Simulation summary

With HSE06 (partly with r2SCAN force constants) + T-matrix and Boltzmann transport, we obtain for a Nb dopant on an In site (NbIn) in rhombohedral ZnInGaO$_4$ (R3m) (ordered structure, charge state +2, phonon-carrier scattering neglected, defect concentration 1×10²⁰ cm⁻³, directionally averaged) (remark: the same calculation in r2SCAN missed its lab check on dopants that give free carriers; the defect's scattering is probably a little low; the change in the bonds probably reaches beyond the atoms calculated; the real, disordered material conducts heat much less well; probably a little high, from the phonon mesh) an added thermal resistivity at 300 K of 11 m K/kW.